DFT results

cyclo[SiSiSi] adsorbed on Ru(0001) / optB88-vdW//rev-vdW-DF2 (remark: the same calculation in rev-vdW-DF2 missed its lab check; an adsorbate's atoms are at most weakly bonded to each other) / formation energy w.r.t. SiH4(g) + H2(g): -3.30 eV
interstitial F in amorphous InGaZnO4, at a site where it rests at charge -1 as a fluoride ion, with F bonded to Ga at 1.99 Å, Zn at 2.32 Å, Fermi level at the conduction band minimum, against ½F2 / DFT (r2SCAN) (remark: a learned potential made the glass; not checked against measurements; one site in one model) / E_form, charge state -1: -3.28 eV
Rh(211) with adsorbed CHC(O)CCHCHC / optB88-vdW//rev-vdW-DF2 (remark: the same calculation in rev-vdW-DF2 missed its lab check) / ΔE_f (vs. CH4(g), H2O(g), H2(g)): 6.14 eV
NH2NH on F/Mo(110) at an F precoverage of 10.7 atoms/nm², 1.12 nm² surface supercell / RPBE//rev-vdW-DF2 (remark: the same calculation in rev-vdW-DF2 missed its lab check on clean surfaces; the layer has a lower arrangement that the search missed) / formation energy w.r.t. NH3(g) + H2(g): 0.62 eV / change in adsorption energy relative to the clean surface (positive = weaker binding): 0.06 eV
COOH* on Al/Sc-terminated Al3Sc(111) / optB88-vdW//rev-vdW-DF2 (remark: the same calculation in rev-vdW-DF2 missed its lab check) / ΔE_f (vs. H2O(g), CH4(g), H2(g)): 1.05 eV
Cl_O in amorphous Ga-Zn oxide (Ga:Zn = 1:5), in place of an O atom that was bonded to Ga at 1.80 and 1.82 Å and Zn at 1.96 Å, Fermi level at the bottom of the conduction band, with 1/2 Cl2 and 1/2 O2 as references / DD-PBE0 (remark: a learned potential made the glass; not checked against measurements; one site in one model) / E_form, charge state +1: 3.56 eV
Cu(111) with adsorbed NCO / rev-vdW-DF2 (remark: this method missed its lab check) / reaction energy of formation from gaseous NH3, CH4, H2O and H2: 2.19 eV
NH2 on the methylcyclopentadienyl-modified Ir(111) slab (initial MeCp surface density 1.9 per nm²), 1.61 nm² surface supercell / r2SCAN+rVV10//rev-vdW-DF2 (remark: the same calculation in rev-vdW-DF2 missed its lab check on clean surfaces) / formation energy w.r.t. NH3(g) + H2(g): -0.29 eV
adsorbed atomic H on Si-terminated tetragonal-phase MoSi2(112) precovered with 7.3 × 10¹⁴ Si atoms/cm², 1.24 nm² surface supercell / RPBE//rev-vdW-DF2 (remark: the same calculation in rev-vdW-DF2 missed its lab check on clean surfaces; the surface itself rearranges; the layer rearranges into a lower form than its reference; the search may have missed a lower arrangement of the layer) / E_form (ref. H2(g)): -0.34 eV / change in adsorption energy relative to the clean surface (positive = weaker binding): 0.13 eV
CHC adsorbed on the Si-terminated TiSi(210) surface (b < c < a) / rev-vdW-DF2 (remark: this method missed its lab check) / formation energy w.r.t. CH4(g) + H2(g): 2.77 eV